With r²SCAN, we obtain for Co3FeMn4 (space group Immm) a volume per atom of 12.1 A^3/atom.
Calculations on Y3GeTe2 (space group C2/m) with r²SCAN+rVV10 yield a volume per atom of 27.9 A^3/atom.